Calculated properties

According to HSE06 ΔSCF on r2SCAN geometries, S incorporated on the O sublattice adjacent to Sr incorporated on the Hf sublattice (SO–SrHf) in baddeleyite-type hafnium(IV) oxide (charge +2, on the O site with 3 Hf at 2.04 to 2.14 Å, atom: O with 1 S at 1.65 Å, 2 Hf at 2.10 to 2.39 Å and 1 Sr at 2.44 Å, 1.6 Å from the defect) (remark: such values missed their lab check) has an O 1s core-level shift relative to the same site in the perfect crystal of 2.43 eV and a ΔEB(O 1s) relative to the perfect-crystal O site average of 2.17 eV. According to HSE06-D3(BJ)//r2SCAN+rVV10, the etch step (*CH2)SiF(CH3)2 + HF(g) + H2O(g) → *CH3 + H2O(g) + SiF2(CH3)2(g) (HF breaking the last Si-C back bond, with H2O as the proton's relay) on (101) surface of α-cristobalite SiO2 with a single-silanol density of 4.9 nm⁻² (1.63 nm² cell) (remark: r2SCAN+rVV10 missed its lab check on barriers) has an E_act (adsorbed reactants → TS) of 2.10 eV, an ETS (relative to separated reactants) of 0.84 eV and a reverse barrier height measured from the adsorbed product state of 2.88 eV. At the r2SCAN+rVV10 level, tungsten substituting for molybdenum next to one hydrogen adatom in free-standing monolayer 2H-MoTe2 (remark: the same atoms are lower as another defect; a lower bound, as the guest's own compounds aren't counted; not checked against measurements) shows a ΔEf(q = 0) at the Mo-rich limit, with μ_W set by W(bcc) and μ_H by H2(g) of 2.25 eV and a ΔEf(q = 0) at the Te-rich limit, with μ_W set by W(bcc) and μ_H by H2(g) of 1.59 eV. According to r2SCAN+rVV10, the band of the antisymmetric Si-H stretch of SiH2 bonded to two Si (one mode per cell) at the reacting site after the step Si2H6(g) → Si2H5* + H* (at the two atoms of one dimer (bare Si and bare Si)) on otherwise H-covered Si(001)-2×1 (2.4 nm² cell) (remark: not checked against measurements; the product may have lower forms) has an IR intensity per cell with the field normal to the surface of 13 km/mol. At the HISS level, Se on O's site in monoclinic ZrO2 in P21/c (on the O site with 4 Zr neighbours at a mean 2.21 Å, net spin 0 μB at charge +6 and 1 μB at charge +5, in a metastable form at charge +6) (remark: it has rearranged away from the named sites; one charge is never the lowest (negative U); an unsure charge correction; such values missed their lab check) shows a vertical emission energy for recombination of a conduction band electron with the defect in charge state +6 of 1.40 eV. According to r2SCAN+rVV10//rev-vdW-DF2, CH3OH* → CH3* + OH* on Ru(0001) precovered with 5.9 Cl atoms/nm² (1.02 nm² cell) (remark: not checked against measurements) has an energy change of the surface reaction, each species adsorbed on its own of 0.02 eV. At the ωB97M-V/C-PCM//B3LYP-D4 with no outer waters and a literature proton hydration energy level, the dissociation of aqueous [Mn(C3H2O4)(H2O)4] into H⁺ and [Mn(C3H2O4)(OH)(H2O)3]⁻ (ligand, in any protonation state: malonate) (remark: the same calculation in ωB97M-V/SMD missed its lab check) shows an acidity constant pK_a at 25 °C of 13.9. According to BEEF-vdW on rev-vdW-DF2 geometries, an ordered monolayer of the thiol C18H38S (R-SH → RS* + ½ H2, R = octadecyl) on bare NiAl(110) (4.33 molecules per nm², 1 per cell) (remark: this kind of calculation missed its lab check; such changes were mostly too negative) has a work function change upon coating of -1.57 eV. At the r2SCAN+rVV10 level, the reaction Si-O + NH3 → Si-NH2 + H-O of one molecule with one Si-O bond in amorphous-phase Y2Si2O7 (at one 1.61 Å bond picked for a low transition state, with the attacked Si bonded to 4 O, and the leaving O to 1 Si and 2 Y at angles of 120° and 130° to the bond, with the molecule beside it, before it reacts) (remark: a learned potential made the glass; other bonds change too) shows a Bader effective charge of the Si being attacked of 3.23 e, a Bader effective charge of the departing O atom of -1.55 e, a partial charge (Bader) on the molecule's N of -1.34 e and an atoms-in-molecules (AIM) net charge of the transferred hydrogen of 0.43 e. At the rev-vdW-DF2//r2SCAN+rVV10 level, the ligand transfer F* + TiCl4 → Cl* + TiFCl3, which hands Cl to a top Al atom (originally bonded to 3 O and 3 F; already with 1 Cl in place of as many F) on surface-fluorinated α-Al2O3(0001), 15.3 F nm⁻² (1.37 nm² cell) (remark: r2SCAN+rVV10 missed its lab check on barriers; a higher saddle may lie on the way; a surface atom is also pulled from its site) shows an E(TS) − E(adsorbed state) of 1.83 eV, an ETS relative to the separated reactants of 1.52 eV and an Ea,rev (from the adsorbed products) of 0.10 eV. According to PBEsol on r2SCAN geometries, Au incorporated on the C sublattice (AuC) in Ta2AlC in P63/mmc (remark: not checked against measurements) has a heat of solution of gold (references: bulk Au, diamond-phase carbon) of 8.17 eV. According to ωB97M-V//ωB97X-D3(BJ), gas-phase oxidative addition of SiH2Cl2 at Ir(C2H4)(acac) to form IrH(SiHCl2)(C2H4)(acac) (acac: acetylacetonate) (remark: this method missed its lab check on transition metals' reaction enthalpies) has an enthalpy of reaction at 298 K of -262.6 kJ mol⁻¹, a reaction Gibbs energy ΔrG at 100 °C and 1 bar of -193.2 kJ mol⁻¹, a reaction Gibbs energy ΔrG at 200 °C and 1 bar of -174.0 kJ mol⁻¹, a reaction Gibbs energy ΔrG at 300 °C and 1 bar of -154.9 kJ mol⁻¹ and a reaction Gibbs energy ΔrG at 400 °C and 1 bar of -135.9 kJ mol⁻¹. At the r2SCAN level, an O atom (bonded to 1 In, 1 Ga and 2 Zn; 2.71 Å from the defect) at interstitial H (charge -1; as H on metal; nearest metals Ga at 1.6 Å, Ga at 2.0 Å, Ga at 2.9 Å, In at 3.0 Å and Zn at 3.3 Å) in a-InGaZnO (In:Ga:Zn = 1:3:6) (remark: not checked against measurements; a learned potential made the glass; usually not the lowest form at this charge; without the cell's charged background, about 0.2 eV higher per unit of positive charge; with the core hole its sign may differ) shows an O 1s BE shift (initial state only) vs. mean O BE of the defect-free film of 0.31 eV and an initial-state O 1s core-level shift (CLS) from the same atom's binding energy in the pristine structure of 0.17 eV. At the HISS level, V_O with 2 added H near the a-ZrO2/a-Al2O3 interface (0.1 Å into the amorphous Al2O3 from interface 1) (remark: one site in one model; includes a wider rearrangement of the stack; a lower structure may be missing; not checked against measurements) shows an Eb relative to 2 free H atoms (positive if bound), at fixed charge q = +2 of 4.52 eV. At the r2SCAN+rVV10 level, one triplet O2 molecule in amorphous-phase Ta3N5 (at one cell's lowest site, centred 2.27 Å from the nearest atom of the undisturbed glass, closest contact O to Ta 2.28 Å) (remark: not checked against measurements; a learned potential made the glass; the search can miss sites where the gas takes an electron or reacts; for the intact gas, which may also react with the glass; the gas is partly an ion, which semilocal DFT favours; some of the gas's spin passes to the glass) shows an incorporation energy relative to the isolated gas species (negative if bound) of 0.68 eV and a ΔZPE of dissolution of 0.06 eV. According to rev-vdW-DF2, the reaction SiHCl3* → SiCl3* + H* on Co/Si-terminated CoSi(100) precovered with 1.9 (EtCp) per nm² (1.56 nm² cell) (remark: this method missed its lab check on clean surfaces' barriers; it may split as it lands) has a barrier height from the adsorbed reactant to the transition state of 0.45 eV. At the PBEsol level, the band of the N-H stretch of hydrogen-bonded NH bonded to two Si (the higher in wavenumber of 2 such; one mode per cell) at the reacting site after the step N-H* + SiCl4 → N-SiCl3* + HCl on β-Si3N4(0001) with 6.0 NH2/nm² and 6.0 NH/nm² (1.5 nm² cell) (remark: not checked against measurements; the product may have lower forms; rough, from few k-points) shows an in-plane IR intensity per cell (x + y) of 540 km/mol. At the HSE06 level, S incorporated on the N sublattice adjacent to a missing Al atom (SN–VAl) in aluminium nitride (AlN) (charge 0, spin 1, about Cs symmetry, nucleus: Al with 4 N at 1.87 to 1.89 Å, 1.88 Å from the atom with the most spin, mean of 2 alike) (remark: the isotropic part lacks core polarization) shows a ²⁷Al Fermi contact coupling A_iso of -14.1 MHz and an axial part b of the aluminum-27 hyperfine interaction (A∥ = A_iso + 2b) of 0.65 MHz. At the HSE06 ΔSCF level, a Zr atom (bonded to 7 O at 1.98 to 2.39 Å; 2.9 Å from the defect's centre; 0.9 Å into the amorphous ZrO2 from the interface) at an O vacancy (charge +1; spin moment 1 μB; 2.8 Å into the amorphous ZrO2 from the interface) in a stack of amorphous ZrO2 film on amorphous SiO2 (remark: atoms' shifts narrowly missed their lab check; one small model of the interface; the mean of any spin-split line; includes a wider rearrangement of the stack; atoms move off their sites) shows a Zr 3d CLS vs. mean BE inside defect-free a-ZrO2 of -1.07 eV. According to r2SCAN, Al incorporated on the Si sublattice adjacent to a C antisite on the Si site (AlSi–CSi) in zinc-blende carborundum (3C polytype, charge -1, Cs symmetry, local vibrational mode: the 3rd highest of 4, in a phonon gap) has a proportion of the vibrational mode's kinetic energy localised on the carbon neighbour with the greater share among the 2 at 1.70 Å from the defect's carbon of 0.23, a fractional contribution to the mode kinetic energy from the lesser contributor of 2 carbon atoms 1.70 Å from the defect's carbon of 0.20, a fraction of the mode's kinetic energy on one C atom 1.68 Å from the defect C atom of 0.19 and a fraction of the mode's kinetic energy localized on the defect's C atom of 0.14. At the r2SCAN level, Ni_Si at the (131) twin boundary in C54 TiSi2 (one solute atom per 0.73 nm², with a the shortest axis and c the longest) (remark: not checked against measurements) shows a free-surface minus interface segregation energy per solute atom (Rice-Wang, negative = embrittling), with the most stable site on either fracture surface of 0.29 eV, a change in the Griffith work of interfacial separation due to the solute (most stable site on either fracture surface) of 0.06 J m⁻² and a segregation energy at the free surface for the solute in its preferred site on either fracture surface, zero at a substitutional site in bulk TiSi2 (negative = segregates) of -0.95 eV. According to ωB97X-D3(BJ), the gas-phase abstraction W((CH3)3CN)2(N(CH3)2)2 + H → W((CH3)3CN)2(CH3NCH2)(N(CH3)2) + H2 has a Hirshfeld partial charge on the W atom of the first product of 0.65 e, a H–H bond distance (new bond, second product) of 0.76 Å and a Mayer bond order between the two newly bonded H atoms of the second product of 1.00. According to HSE06, O interstitial (O_i) near the interface, o-Hf0.5Zr0.5O2(100) on a-SiO2 (1.0 Å into the amorphous SiO2 from interface 2, bonded to 1 O at charge +2, bonded to 1 Hf + 1 Si at charge -2) (remark: one site in one model) has a net spin polarization N↑ − N↓ in charge state 0 of 0.00 Bohr magnetons, a distance from the O atom to its nearest bonded neighbour, O, charge state 0 of 1.417 Å and an IAO-based partial atomic charge on O at total charge 0 of -0.38 e. At the r2SCAN level, niobium(III) nitride (NbN) in Fm-3m (in shear on (110) along [001], other stresses relaxed) (remark: in r2SCAN the structure is unstable, or nearly so, even before it's strained) shows a d(Nb–N) of the most stretched bond at shear strain γ = 31.5% of 2.235 Å, a d(Nb–N) of the most stretched bond at shear strain γ = 35% of 2.246 Å, a d(Nb–N) of the most stretched bond at shear strain γ = 38.5% of 2.261 Å, a d(Nb–N) of the most stretched bond at shear strain γ = 42% of 2.279 Å, a d(Nb–N) of the most stretched bond at shear strain γ = 45.5% of 2.301 Å and a d(Nb–N) of the most stretched bond at shear strain γ = 47.2% of 2.315 Å.